[DFT (r2SCAN)] amorphous In-Ga mixed oxide with a molar In-to-Ga ratio of 1:2, O atom (bonded to 2 In and 1 Ga; 3.05 Å from the defect) at an O vacancy (charge +2; the missing O was bonded to 2 In and 1 Ga; nearest metals Ga at 2.0 Å, In at 2.1 Å, In at 2.5 Å, In at 3.0 Å and In at 3.2 Å) (remark: not checked against measurements; a learned potential made the glass; without the cell's charged background, about 0.2 eV higher per unit of positive charge; with the core hole its sign may differ): initial-state contribution to the O 1s binding energy shift from the average over O atoms in the defect-free film = 0.09 eV, defect-induced initial-state shift in the O 1s binding energy of the same atom = 0.30 eV
[r2SCAN+rVV10//rev-vdW-DF2] atomic H adsorbed on Al/Co-terminated CoAl(110) precovered with 4.4 AlCl per nm², 0.91 nm² cell (remark: the same calculation in rev-vdW-DF2 missed its lab check on clean surfaces; the slab's lower magnetic state isn't used): energy of formation from H2(g) = -0.79 eV, ΔΔE_ads vs. clean surface (positive = weaker binding) = 0.07 eV
[rev-vdW-DF2//r2SCAN+rVV10] Rh(111) at zero adsorbate coverage, etch step CCl4(g) → CCl3 (on 2 Rh) + Cl (on 3 Rh), where the CCl3 is held only through its Cl, with no bond from its C to the surface (CCl4 breaking its C-Cl bond), 0.99 nm² cell (remark: not checked against measurements; a far lower form of the product probably exists; its electronic state is in doubt; r2SCAN+rVV10's magnetism here may be an artefact): reaction energy relative to the separated reactants = -1.23 eV
[PBEsol on HSE06 geometries] low quartz (SiO2), C–S defect pair (C(Si)–S(O)), charge +1, spin 1/2, about C1 symmetry, nucleus: S with 1 Si at 2.09 Å, part of the defect and with the most spin: ³³S nuclear quadrupole coupling constant = -40.9 MHz, integrated spin magnetization in the atom's Voronoi volume = 0.830 electrons
[HISS] O vacancy close to the SiO2/GaN interface for the two polar orientations of GaN, 1.1 Å into the amorphous SiO2 from interface 2, the N face, (000-1), of GaN against SiO2, total charge 0, reaction: Si-Si + HF → Si-F + H-Si (remark: one path at one site in one model; more than one step, with one saddle converged; not checked against measurements): activation energy of the forward reaction = 2.13 eV, Ea,rev = 2.12 eV
[DFT (r2SCAN)] GaN, Al–N defect pair (Al(Ga)–N(i)), in its lowest form at each charge (remark: not checked against measurements): defect relaxation volume for q = 0 = 8.9 Å3, strain derivative of the formation energy in charge state 0 under tensile biaxial strain in the (001) plane = -182 meV/%, dE_f/dε for uniaxial stress ∥ [100] (ε > 0 in tension, q = 0, min. over orientations) = -100 meV/%, strain derivative of the defect formation energy for uniaxial stress along [100] (tensile strain positive), charge state 0, maximum over defect orientations = -1 meV/%
[DFT-PBEsol] Ge, B–O defect pair (B(Ge)–O(i)), at the measured lattice, charge -1, C1 but nearly Cs symmetry, local vibrational mode: the 2nd highest of 5, shared by the defect's O and B: vibrational wavenumber in the harmonic approximation using a cell with 64 sites and a single k point = 556 cm^-1
[r2SCAN+rVV10 on rescaled PBEsol geometries] Ir (Fm-3m), Al impurity on the (111) surface, unreconstructed, with the B step (close-packed, with a triangular microfacet), on the vicinal (332) surface with terraces 12.5 Å wide, one Al per 8.1 Å of step, relative to Al in place of a top-layer Ir atom in the terrace's middle (remark: not checked against measurements): site energy of the solute embedded in the step edge in place of one iridium atom = -0.49 eV, site energy E_site of an impurity substituting for an outermost-layer Ir atom at the bottom of the step = 0.42 eV, E_site (solute adatom attached to the step, μ_Ir = E_bulk per atom) = 0.00 eV, terrace adatom site energy E_site (bulk reference for the extra host Ir atom) = 0.86 eV
[BEEF-vdW on rescaled rev-vdW-DF2 geometries] N_ad on the (110) face of Nb, 1.6 N atoms/nm², most stable site (remark: the same calculation in rev-vdW-DF2 missed its lab check on pure metals): N adsorbate formation energy relative to NH3(g) less 3/2 H2(g) (negative means exothermic) = -1.64 eV
[PBEsol on HSE06 geometries] HfZrO4 (Pc), Ga–vacancy defect pair (Ga(Hf)–V(O)), polar orthorhombic phase, Hf and Zr in alternate (001) planes, charge 0, spin 1/2, on the O site with 2 Hf and 1 Zr at a mean 2.11 Å, about C1 symmetry, nucleus: Ga with 5 O at 1.99 to 2.27 Å, part of the defect and with the most spin (remark: this charge is never the stable one): ⁶⁹Ga quadrupolar coupling constant CQ = 12.7 MHz, integrated spin magnetization in the atom's Voronoi volume = 0.382 electrons
[rev-vdW-DF2] SnSSe (S-Sn-Se from the bottom) on SnS2 bilayer midway between AbC AbC and AbC BcA stacking, sites lettered from the bottom, anions in capitals, strained to a common lattice (remark: not checked against measurements): electrostatic potential difference (vacuum above minus vacuum below) = 328.0 mV
[DD-PBE0 on HSE06 geometries] monoclinic HfO2 (P21/c), substitutional Os on the Hf site, charge +1, spin 3/2, about C1 symmetry, nucleus: O with 1 Os at 1.95 Å and 2 Hf at 2.19 to 2.22 Å, 1.95 Å from the atom with the most spin: ¹⁷O Fermi contact term = -3.30 MHz, ¹⁷O anisotropic HFCC A_aniso (A∥ = A_iso + 2A_aniso) = -5.07 MHz, ¹⁷O NQCC = -4.96 MHz, integrated spin magnetization in the atom's Voronoi volume = 0.175 electrons
[r2SCAN+rVV10] a-GeSe2, reaction Se-Se + CH3OH → Se-OCH3 + H-Se of one molecule with one Se-Se bond, at one 2.34 Å bond picked as typical, with the attacked Se bonded to 1 Se and 1 Ge, and the leaving Se to 1 Se and 1 Ge at an angle of 98° to the bond, before the molecule comes (remark: a learned potential made the glass): Bader charge on the attacked Se atom = -0.23 e, partial charge (Bader) on the leaving Se = -0.19 e
[rev-vdW-DF2] substitutional Nb at the W site 3.1 Å below the Si-terminated (112) surface of tetragonal WSi2 (remark: this method missed its lab check on pure metals): E_f(Nb_W) with respect to solid Nb and W = -0.37 eV, ΔE_seg (this site minus the equivalent site at 5.1 Å depth) = -0.04 eV
[DD-PBE0 + transition-state theory with r2SCAN prefactors] interstitial O in amorphous In-Ga-Zn oxide (In:Ga:Zn = 1:3:6), mean over sites (remark: a learned potential made the glass; not checked against measurements; it may sooner change its charge at some sites; a lower hop is often missed): log10 of the lowest-barrier hop rate per second, charge -2, spare oxide ion moving on, at 100 °C = 2.0, log10 of the lowest-barrier hop rate per second, charge -2, spare oxide ion moving on, at 250 °C = 5.1, log10 of the lowest-barrier hop rate per second, charge -2, spare oxide ion moving on, at 400 °C = 6.8
[DFT (r2SCAN)] amorphous In-Zn oxide (In:Zn = 1:2), Zn atom (bonded to 4 O; 2.55 Å from the defect) at an O vacancy holding two H (charge 0; as two H on metals; the missing O was bonded to 2 In and 2 Zn; nearest metals Zn at 1.9 Å, In at 2.4 Å, Zn at 2.6 Å, In at 2.8 Å and Zn at 3.0 Å) (remark: such values missed their lab check; a learned potential made the glass; the sign means little, as η is near 1): ⁶⁷Zn C_Q = -17.8 MHz, asymmetry parameter η of the electric field gradient tensor = 0.95
[optB88-vdW on rev-vdW-DF2 geometries] Ru(10-10) (clean surface), ordered monolayer of the carboxylic acid C9H18O2 (R-COOH → RCOO* + ½ H2, R = octyl), 3.49 molecules per nm², 2 per cell (remark: not checked against measurements; noisy by about 0.05 eV): work function of the bare surface = 5.04 eV
[r2SCAN+rVV10//rev-vdW-DF2] Al(N(CH3)2)2(dmap) adsorbed on Al/Cu-terminated η2-CuAl(001) (axes b < c < a), dmap: 1-dimethylamino-2-propoxide (remark: the same calculation in rev-vdW-DF2 missed its lab check): adsorbate binding energy (negative = attractive) = -3.73 eV, formation energy relative to Al(s), CH4(g), H2O(g), NH3(g) and H2(g) = 3.55 eV
[r2SCAN molecular dynamics] β-Si3N4(0001) with 6.0 NH2 and 6.0 NH per nm² after 4.0 NH2 per nm² were exchanged for F, one impact of a neutral 25 eV Ar atom, incident along the normal, on a line that passes 1.43 Å from F 0.2 Å below the top and 1.64 Å from H 0.8 Å below the top, slab at 0 K (remark: not checked against measurements; one trajectory, not a mean): Ar kinetic energy after reflection = 2.69 eV, fraction of incident energy retained by the reflected Ar = 10.8 %, angle between the outgoing direction of the reflected Ar and the surface normal = 20 degrees, scattering angle of reflected Ar relative to the incident direction = 160 degrees
[r2SCAN+rVV10] dangling bond of Ge3≡Ge• type near the Ge(001)/HfO2 interface, 0.6 Å into the Ge from interface 1, the upper (001) face of Ge against HfO2, total charge 0, reaction: Ge• + HCl → Ge-Cl + H (remark: one path at one site in one model; the released atom ends up bonded, not free; an end point may not be fully relaxed; more than one step, with one saddle converged; the path dips below its start; not checked against measurements): activation energy of the forward reaction = 0.54 eV
[r2SCAN on HSE06 geometries] GaP, vacancy–H defect pair (V(Ga)–H(i)), charge 0, spin 1, about C3v symmetry, nucleus: Ga with 4 P at 2.36 Å, 4.6 Å from the atom with the most spin, mean of 3 alike (remark: the isotropic part lacks core polarization; in a test radical the isotropic part was over 25% off the all-electron value): A_iso(⁶⁹Ga) = -5.94 MHz, Ga-69 dipolar hyperfine constant A_dip (A∥ = A_iso + 2A_dip) = -0.20 MHz
[RPBE//rev-vdW-DF2] F adatom on Al-terminated RuAl(100) at an F precoverage of 14.9 nm⁻², 1.07 nm² cell (remark: the same calculation in rev-vdW-DF2 missed its lab check on clean surfaces; the surface itself rearranges; the layer rearranges into a higher form than its reference, and a lower one may exist): adsorbate binding energy (negative = attractive) = -3.95 eV, ΔΔE_ads vs. clean surface (positive = weaker binding) = 1.61 eV
[PW6B95-D3(BJ)//ωB97X-D3(BJ)] gas-phase silylation Rh(acac)(COD) + SiHCl3 → Rh(SiCl3)(COD) + Hacac, Hacac: acetylacetone (enol), acac: acetylacetonate, cod: 1,5-cyclooctadiene (remark: not checked against measurements): singlet TS enthalpy at 298 K with respect to the isolated reactants (step 2 of 2) = 66.2 kJ/mol
[ωB97M-V//r2SCAN+rVV10] a-Al2O3 surface, F surface density 7.2 nm⁻², ligand transfer F* + HI → I* + HF, which hands I to a top Al atom (originally bonded to 2 O and 2 F), 1.11 nm² cell (remark: r2SCAN+rVV10 missed its lab check on barriers; a lower path may exist; one patch of a glass that a learned potential made; the barrier may be largely the molecule's release from another site; the surface is metastable, as it has a lower form): forward activation barrier starting from the adsorbed reactant = 1.03 eV, transition state energy with respect to the separated reactants = 0.46 eV, activation energy of the reverse reaction, measured from the adsorbed products = 0.30 eV, maximum energy climb along the path through desorption, from any state to a later one = 1.03 eV